DFT results

Nb₂CoIrSi₂ (P4̄m2, No. 115), superlattice with 1/1 periodicity / GGA-PBEsol (remark: doubtful) / average ε∞ 22.39 / n∞ (orientational average) 4.732